Relaxed structures from a DFT study of Ag at the (21-31) twin boundary in hcp Ru

They can include metastable forms and reference structures, such as a clean host or a free molecule. Learned potentials proposed many of the starting structures, and made any amorphous part.

A slab (AgRu167, net moment 2.6 μB), relaxed in r2SCAN with the first 24 atoms held:
168
Lattice="8.6692 6.1701 0 -6.474 6.1701 0 0 0 36.56" pbc="T T F"
Ru -3.426 5.297 16.71
Ru 1.621 5.297 16.71
Ru 6.669 5.297 16.71
Ru -2.357 2.965 16.772
Ru 2.691 2.965 16.772
Ru 1.265 9.135 16.772
Ru 0.242 3.263 17.549
Ru -1.184 9.433 17.549
Ru 3.864 9.433 17.549
Ru -5.107 6.9 17.895
Ru -0.059 6.9 17.895
Ru 4.989 6.9 17.895
Ru -2.416 6.271 18.692
Ru 2.632 6.271 18.692
Ru 7.679 6.271 18.692
Ru -1.924 2.556 19.03
Ru 3.123 2.556 19.03
Ru 1.697 8.726 19.03
Ru -0.541 4.71 19.712
Ru 4.506 4.71 19.712
Ru 3.08 10.88 19.712
Ru 0.541 2.297 19.809
Ru -0.885 8.467 19.809
Ru 4.162 8.467 19.809
Ru -5.605 5.985 6.495
Ru -0.561 5.988 6.495
Ru 4.488 5.984 6.497
Ru 0.577 3.571 6.618
Ru -0.858 9.738 6.617
Ru 4.202 9.748 6.623
Ru -1.927 3.945 7.255
Ru 3.12 3.945 7.256
Ru 1.695 10.111 7.257
Ru -0.898 1.529 7.423
Ru -2.327 7.699 7.425
Ru 2.729 7.7 7.419
Ru 1.644 1.751 8.115
Ru 0.22 7.924 8.111
Ru 5.266 7.919 8.111
Ru -3.783 5.564 8.199
Ru 1.263 5.567 8.197
Ru 6.313 5.562 8.197
Ru -1.263 5.818 8.944
Ru 3.785 5.819 8.944
Ru 2.359 11.989 8.943
Ru -0.166 3.413 9.082
Ru -1.593 9.583 9.082
Ru 3.457 9.58 9.082
Ru -2.701 3.725 9.815
Ru 2.345 3.725 9.814
Ru 0.92 9.895 9.814
Ru -3.04 7.486 9.979
Ru 2.008 7.487 9.978
Ru 7.055 7.485 9.977
Ru 0.909 1.616 10.702
Ru -0.516 7.787 10.702
Ru 4.531 7.786 10.703
Ru -4.491 5.386 10.828
Ru 0.557 5.386 10.828
Ru 5.604 5.385 10.829
Ru -1.967 5.671 11.559
Ru 3.081 5.671 11.559
Ru 1.655 11.841 11.559
Ru -0.889 3.26 11.706
Ru 4.158 3.261 11.706
Ru 2.732 9.431 11.706
Ru -3.419 3.568 12.402
Ru 1.629 3.568 12.402
Ru 0.202 9.738 12.402
Ru -3.765 7.316 12.572
Ru 1.283 7.316 12.571
Ru 6.331 7.316 12.572
Ru 0.184 1.429 13.315
Ru -1.242 7.599 13.315
Ru 3.805 7.599 13.315
Ru -5.232 5.205 13.444
Ru -0.185 5.205 13.444
Ru 4.863 5.205 13.444
Ru -2.7 5.504 14.168
Ru 2.348 5.504 14.167
Ru 7.395 5.504 14.168
Ru -1.617 3.084 14.281
Ru 3.431 3.084 14.281
Ru 2.005 9.254 14.281
Ru 0.882 3.383 14.972
Ru -0.545 9.553 14.972
Ru 4.503 9.552 14.972
Ru -4.456 7.173 15.223
Ru 0.592 7.173 15.223
Ru 5.639 7.173 15.223
Ru -0.496 1.285 15.957
Ru -0.884 5.069 16.048
Ru 4.163 5.07 16.049
Ru -1.922 7.455 15.956
Ru 3.125 7.455 15.956
Ru 2.737 11.239 16.049
Ru -3.024 4.407 20.518
Ru 2.024 4.407 20.521
Ru 0.597 10.576 20.518
Ru -4.124 6.787 20.628
Ru 0.923 6.786 20.632
Ru 5.971 6.785 20.627
Ru -0.169 0.356 21.377
Ru -1.594 6.525 21.378
Ru 3.453 6.525 21.377
Ru -1.253 2.75 21.594
Ru 3.794 2.748 21.593
Ru 2.367 8.918 21.594
Ru 1.264 2.455 22.278
Ru -0.16 8.624 22.278
Ru 4.887 8.623 22.277
Ru -4.869 4.86 22.371
Ru 0.178 4.86 22.372
Ru 5.226 4.862 22.368
Ru -2.345 4.566 23.112
Ru 2.699 4.566 23.115
Ru 1.276 10.737 23.109
Ru -3.411 6.968 23.257
Ru 1.636 6.968 23.26
Ru 6.686 6.97 23.262
Ru 0.539 0.504 23.979
Ru -0.884 6.671 23.983
Ru 4.159 6.674 23.978
Ru 3.083 9.096 24.149
Ru -0.539 2.928 24.151
Ru -1.964 9.093 24.151
Ru 1.989 2.623 24.86
Ru 0.565 8.792 24.858
Ru 5.609 8.795 24.863
Ru -4.138 5.031 24.988
Ru 0.919 5.035 25.029
Ru 5.958 5.033 24.989
Ru -1.616 4.743 25.731
Ru 3.439 4.74 25.736
Ru 2.013 10.908 25.729
Ru -2.684 7.145 25.857
Ru 2.372 7.139 25.873
Ru 7.412 7.144 25.862
Ru -5.203 6.844 26.578
Ru 4.895 6.843 26.572
Ru -0.167 6.854 26.592
Ru -1.251 9.257 26.745
Ru 0.177 3.086 26.75
Ru 3.791 9.24 26.756
Ru -2.337 2.777 27.48
Ru 2.711 2.783 27.464
Ru 1.278 8.949 27.478
Ru -3.429 5.172 27.611
Ru 1.61 5.18 27.606
Ru 6.663 5.188 27.603
Ru 4.163 4.898 28.344
Ru -0.89 4.918 28.359
Ru -1.968 7.276 28.435
Ru 3.106 7.29 28.433
Ru 2.707 11.099 28.352
Ru -0.507 1.134 28.458
Ru -4.483 7.026 29.133
Ru 0.511 7.106 29.133
Ru 5.598 7.056 29.128
Ru 0.932 3.225 29.298
Ru -0.485 9.498 29.307
Ru 4.572 9.473 29.302
Ru 3.472 2.872 29.923
Ru 2.025 9.11 29.927
Ru -1.624 2.92 29.958
Ru -2.714 5.349 30.063
Ru 7.364 5.358 30.065
Ag 2.326 5.441 30.385

A slab (AgRu167, net moment 1.7 μB), relaxed in r2SCAN with the first 24 atoms held:
168
Lattice="8.6692 6.1701 0 -6.474 6.1701 0 0 0 36.56" pbc="T T F"
Ru -3.426 5.297 16.71
Ru 1.621 5.297 16.71
Ru 6.669 5.297 16.71
Ru -2.357 2.965 16.772
Ru 2.691 2.965 16.772
Ru 1.265 9.135 16.772
Ru 0.242 3.263 17.549
Ru -1.184 9.433 17.549
Ru 3.864 9.433 17.549
Ru -5.107 6.9 17.895
Ru -0.059 6.9 17.895
Ru 4.989 6.9 17.895
Ru -2.416 6.271 18.692
Ru 2.632 6.271 18.692
Ru 7.679 6.271 18.692
Ru -1.924 2.556 19.03
Ru 3.123 2.556 19.03
Ru 1.697 8.726 19.03
Ru -0.541 4.71 19.712
Ru 4.506 4.71 19.712
Ru 3.08 10.88 19.712
Ru 0.541 2.297 19.809
Ru -0.885 8.467 19.809
Ru 4.162 8.467 19.809
Ru -5.608 5.984 6.497
Ru -0.558 5.985 6.495
Ru 4.486 5.988 6.494
Ru 0.581 3.579 6.623
Ru -0.849 9.741 6.618
Ru 4.19 9.738 6.617
Ru -1.927 3.941 7.258
Ru 3.12 3.945 7.255
Ru 1.693 10.115 7.256
Ru -0.892 1.53 7.42
Ru -2.324 7.699 7.423
Ru 2.721 7.699 7.425
Ru 1.645 1.749 8.11
Ru 0.218 7.922 8.115
Ru 5.268 7.924 8.111
Ru -3.783 5.563 8.197
Ru 1.264 5.565 8.199
Ru 6.31 5.566 8.197
Ru -1.262 5.818 8.943
Ru 3.785 5.819 8.944
Ru 2.359 11.99 8.944
Ru -0.164 3.41 9.082
Ru -1.591 9.583 9.082
Ru 3.455 9.583 9.081
Ru -2.701 3.725 9.815
Ru 2.347 3.724 9.815
Ru 0.919 9.895 9.815
Ru -3.04 7.486 9.977
Ru 2.008 7.486 9.979
Ru 7.056 7.487 9.979
Ru 0.909 1.616 10.703
Ru -0.518 7.786 10.702
Ru 4.531 7.787 10.702
Ru -4.492 5.385 10.828
Ru 0.557 5.386 10.828
Ru 5.604 5.386 10.828
Ru -1.967 5.671 11.559
Ru 3.081 5.671 11.559
Ru 1.655 11.841 11.559
Ru -0.89 3.261 11.706
Ru 4.158 3.26 11.706
Ru 2.732 9.431 11.706
Ru -3.419 3.568 12.402
Ru 1.629 3.568 12.402
Ru 0.202 9.739 12.402
Ru -3.765 7.316 12.572
Ru 1.282 7.316 12.572
Ru 6.33 7.316 12.572
Ru 0.184 1.429 13.315
Ru -1.243 7.599 13.315
Ru 3.805 7.599 13.315
Ru -5.232 5.205 13.444
Ru -0.185 5.205 13.444
Ru 4.863 5.206 13.444
Ru -2.7 5.505 14.168
Ru 2.348 5.504 14.168
Ru 7.395 5.505 14.168
Ru -1.617 3.085 14.281
Ru 3.431 3.084 14.281
Ru 2.004 9.254 14.281
Ru 0.881 3.382 14.972
Ru -0.545 9.553 14.972
Ru 4.503 9.553 14.972
Ru -4.456 7.173 15.224
Ru 0.591 7.173 15.223
Ru 5.639 7.173 15.223
Ru -0.496 1.285 15.956
Ru -0.884 5.069 16.049
Ru 4.163 5.07 16.049
Ru -1.922 7.455 15.957
Ru 3.125 7.455 15.956
Ru 2.737 11.24 16.049
Ru -3.025 4.407 20.517
Ru 2.024 4.406 20.519
Ru 0.597 10.577 20.518
Ru -4.126 6.786 20.629
Ru 0.922 6.785 20.626
Ru 5.97 6.785 20.626
Ru -0.168 0.356 21.38
Ru -1.597 6.525 21.375
Ru 3.451 6.525 21.379
Ru -1.253 2.749 21.593
Ru 3.794 2.748 21.595
Ru 2.369 8.919 21.593
Ru 1.266 2.453 22.28
Ru -0.16 8.624 22.276
Ru 4.887 8.622 22.279
Ru -4.869 4.861 22.367
Ru 0.179 4.861 22.369
Ru 5.227 4.861 22.37
Ru -2.346 4.566 23.11
Ru 2.7 4.564 23.111
Ru 1.277 10.737 23.11
Ru -3.412 6.972 23.264
Ru 1.635 6.968 23.261
Ru 6.682 6.968 23.26
Ru 0.536 0.503 23.978
Ru -0.89 6.673 23.981
Ru 4.162 6.676 23.981
Ru -0.533 2.924 24.155
Ru -1.961 9.092 24.151
Ru 3.084 9.094 24.151
Ru 1.995 2.621 24.894
Ru 0.563 8.796 24.861
Ru 5.608 8.792 24.859
Ru -4.137 5.032 24.987
Ru 0.908 5.032 24.986
Ru 5.956 5.03 24.991
Ru -1.613 4.744 25.729
Ru 3.439 4.737 25.727
Ru 2.007 10.913 25.724
Ru -2.681 7.144 25.873
Ru 2.36 7.144 25.86
Ru 7.408 7.146 25.856
Ru -5.211 6.84 26.583
Ru 4.886 6.829 26.6
Ru -0.164 6.851 26.572
Ru 3.803 9.252 26.744
Ru 0.168 3.084 26.751
Ru -1.258 9.261 26.753
Ru -2.335 2.772 27.477
Ru 2.707 2.782 27.467
Ru 1.295 8.947 27.467
Ru -3.435 5.175 27.604
Ru 1.62 5.186 27.585
Ru 6.667 5.179 27.62
Ru 4.133 4.915 28.345
Ru 2.727 11.109 28.35
Ru -0.542 1.116 28.44
Ru -0.898 4.926 28.355
Ru 3.107 7.277 28.443
Ru -1.917 7.293 28.457
Ru -4.528 7.029 29.127
Ru 0.571 7.055 29.134
Ru 5.609 7.058 29.15
Ru 0.967 3.371 29.319
Ru -0.408 9.458 29.264
Ru 4.576 9.481 29.306
Ru -1.594 2.936 29.938
Ru 2.073 9.103 29.934
Ru 2.228 5.321 30.043
Ru 7.385 5.348 30.068
Ru -2.734 5.363 30.051
Ag 3.524 2.826 30.337
